When orthorhombic Cu$_6$SnWSe$_4$S$_4$ [Imm2, orthorhombic] is calculated with DFT (r2SCAN), the lowest optical phonon at the zone centre (negative if imaginary) is 48.59 cm⁻¹.

When Co2RhAl3 [Cmmm] (on the lattice of Ru2RhAl3) is calculated with DFT (r2SCAN), the mean distance to the nearest neighbour is 2.541 Å and the mean distance from the Co site to its 8 nearest neighbours is 2.568 Å.

We ran DFT (PBEsol) on tetragonal calcium zinc silicide (CaZnSi) [P4/nmm, tetragonal] and found that its elastic constant C33 is 103.6 GPa, its elastic constant C44 is 41.90 GPa, its Drude plasma energy (mean over directions) is 2.584 eV, its Drude plasma energy (in the basal plane) is 3.029 eV, its Drude plasma energy (along c) is 1.299 eV and its resistivity times mean free path, ρλ (mean over directions) is 37.84 10⁻¹⁶ Ω m².

When tetragonal sodium lithium potassium iodide (NaLi$_2$KI$_4$) [I$\bar{4}$2m, tetragonal] is calculated with r2SCAN+SOC, the volume is 41.8 Å³ per atom.